First-principles data

Cu3O4 [P21/c] | the study of a magnetic slab (r²SCAN) | calculated spin-resolved surface bandgap of a magnetic metal (one spin channel): 0.00 eV